Compound  Space group  Theory  Remark  Result
tetragonal Ba3 Ga2 O6  I4/mmm  r²SCAN+SOC  -  Seebeck coefficient S (undoped, DOS scattering, 900 K) -779 μV/K
InGa2As3  Cc  r²SCAN+SOC  The undoped crystal's own electrons and holes change the coefficient by 10 μV/K or more up to 10¹⁸ per cm³ at 900 K, and the second set's often at heavier doping and lower temperature too. Those values hang on the gap, and on giving electrons and holes the same relaxation time. r2SCAN usually makes a gap too narrow. HSE06 gives these bands a gap of 0.91 eV  Seebeck coefficient S (undoped, DOS scattering, 300 K) -914 μV/K; Seebeck coefficient S (undoped, DOS scattering, 600 K) -437 μV/K; Seebeck coefficient S (undoped, DOS scattering, 900 K) -278 μV/K
rhombohedral Hg1 P2  R3m  r²SCAN+SOC  The undoped crystal's own electrons and holes change the coefficient by 10 μV/K or more up to 10¹⁸ per cm³ at 600 K and up to 10¹⁹ at 900 K, and the second set's often at heavier doping and lower temperature too. Those values, of which some even have their sign reversed, hang on the gap, and on giving electrons and holes the same relaxation time. r2SCAN usually makes a gap too narrow. HSE06 gives these bands a gap of 0.66 eV  Seebeck coefficient S (undoped, DOS scattering, 600 K) -522 μV/K; Seebeck coefficient S (undoped, DOS scattering, 900 K) -334 μV/K
monoclinic Bi2 O2 Sr2 Te3  C2/m  HSE06+SOC  -  Seebeck coefficient S (undoped, DOS scattering, 600 K) 600 μV/K; Seebeck coefficient S (undoped, DOS scattering, 900 K) 417 μV/K
CaAl2Si2-type BaCd$_2$As$_2$  -  r²SCAN+SOC  The undoped crystal's own electrons and holes change the coefficient by 10 μV/K or more up to 10¹⁹ per cm³ at 900 K, and the second set's often at heavier doping and lower temperature too. Those values hang on the gap, and on giving electrons and holes the same relaxation time. r2SCAN usually makes a gap too narrow. HSE06 gives these bands a gap of 0.88 eV  Seebeck coefficient S (undoped, DOS scattering, 600 K) -388 μV/K; Seebeck coefficient S (undoped, DOS scattering, 900 K) -334 μV/K
monoclinic Ag1 F4 Rh1  P2$_1$/c  r²SCAN+SOC  The undoped crystal's own electrons and holes change the coefficient by 10 μV/K or more up to 10¹⁸ per cm³ at 600 K and up to 10¹⁹ at 900 K, and the second set's often at heavier doping and lower temperature too. Those values hang on the gap, and on giving electrons and holes the same relaxation time. r2SCAN usually makes a gap too narrow. HSE06 gives these bands a gap of 2.27 eV  Seebeck coefficient S (undoped, DOS scattering, 600 K) 304 μV/K; Seebeck coefficient S (undoped, DOS scattering, 900 K) 132 μV/K
monoclinic Pt1 Se4 Sn1  C2/m  r²SCAN+SOC  The undoped crystal's own electrons and holes change the coefficient by 10 μV/K or more up to 10¹⁹ per cm³ at 900 K, and the second set's often at heavier doping and lower temperature too. Those values hang on the gap, and on giving electrons and holes the same relaxation time. r2SCAN usually makes a gap too narrow. HSE06 gives these bands a gap of 0.99 eV  Seebeck coefficient S (undoped, DOS scattering, 600 K) 560 μV/K; Seebeck coefficient S (undoped, DOS scattering, 900 K) 380 μV/K
HfCuSiAs  P4/nmm  r²SCAN+SOC  The undoped crystal's own electrons and holes change the coefficient by 10 μV/K or more up to 10²¹ per cm³ at 300 K, up to 10²¹ at 600 K and up to 10²¹ at 900 K, and the second set's often at heavier doping and lower temperature too. Those values, of which some even have their sign reversed, hang on the overlap, and on giving electrons and holes the same relaxation time. r2SCAN can close a real gap  Seebeck coefficient S (undoped, DOS scattering, 300 K) 3 μV/K; Seebeck coefficient S (undoped, DOS scattering, 600 K) 3 μV/K; Seebeck coefficient S (undoped, DOS scattering, 900 K) 3 μV/K